Simulation summary

r²SCAN predicts that Rbᵢ⁰ in trigonal GaFeRbF₆ (P312, no. 149) (simulation box of 27 atoms) has a maximum host-atom displacement of 0.367 Å.
HSE06 predicts that the (100) facet of tetragonal Cu₃Au₄ (I4/mmm, no. 139) (7.3 Å slab) (remark: doubtful: it includes the strain energy of another functional's geometry) has a surface formation energy of 1.08 J m⁻².